{"formula": "vacancy–substitutional complex V_Te–Fe_Mo in a freestanding 2H-MoTe₂ sheet", "xc": "rev-vdW-DF2", "remark": "not checked against measurements", "binding energy (positive if they attract) (between neutral defects) [eV]": 0.48}